Zr2AuNiCu2In2 (P-4m2) by DFT (PBEsol) -> electronic density of states near the Fermi level (within about 0.2 eV) 0.234 states/eV per atom
CmPt2 (Fd-3m) by DFT (r2SCAN) -> net magnetization 2.35 μ_B/atom
AsBeRb (P6_3/mmc) by DFT (PBEsol) -> lowest zone-center optical phonon frequency (negative if imaginary) 56.92 cm-1
GaY3Zn2 (P-3m1), under biaxial strain of +2.4% in the (0001) plane by rMS-RPBEl -> theoretical energy gap 0.00 eV
CrIrTe (Cmcm), at 4 gigapascals by r2SCAN+D3(BJ) -> electronic density of states near the Fermi level (within about 0.2 eV) 0.366 states/eV per atom, G_VRH 70.43 GPa, Young's modulus E in the Hill approximation 168.9 GPa, polycrystalline Poisson's ratio ν (Hill average) 0.199
BiTeF (P63mc) by DD-RSH-CAM -> theoretical minimum vertical band gap 1.954 eV
CuNi2Sn (P4/mmm) by DFT (r2SCAN) -> electronic density of states near the Fermi level (within about 0.2 eV) 0.514 states/eV per atom, avg. Fermi velocity vF 4.935 10⁵ m/s, total-energy difference E − E_Fm-3m 26.47 meV atom⁻¹
TiNi2Si6 (P-3m1), -3% biaxial strain in the (0001) plane, other dimensions held by hybrid DFT (HSE06) -> electronic density of states near the Fermi level (within about 0.2 eV) 0.233 states/eV per atom
Ga5Al3N7As (P3m1) by HSE12s -> theoretical energy gap 0.00 eV
S6Sn5 (C2/m) by DFT (r2SCAN) -> cell volume per atom 24.9 Å3/atom
Co2Ni2RuSi10 (R3m), +2.4% strain applied along the [0001] axis by AM05 -> electronic density of states near the Fermi level (within about 0.4 eV) 0.266 states/eV per atom
U2NiZnSn2 (P-6m2) by AM05 -> theoretical energy gap 0.00 eV
TaPtTe4 (P2/m) by rev-vdW-DF2 -> electronic density of states near the Fermi level (within about 0.2 eV) 0.621 states/eV per atom
Ruddlesden-Popper F7K3Zn2 by DFT-LDA -> formation energy -2.95 eV/atom
Mn3W5 (I4/mmm) by MACE-MPA-0 (machine-learned potential) -> G_VRH 88.53 GPa, Young's modulus E in the Hill approximation 235.9 GPa, elastic stiffness constant C11 363.7 GPa, elastic stiffness constant C12 145.0 GPa, elastic stiffness constant C13 190.5 GPa, elastic stiffness constant C33 329.9 GPa
aluminium phosphate (AlPO4) (P6_422), +2% (0001) biaxial strain, out-of-plane dimension fixed by HSE06@PBE -> theoretical minimum vertical band gap 7.306 eV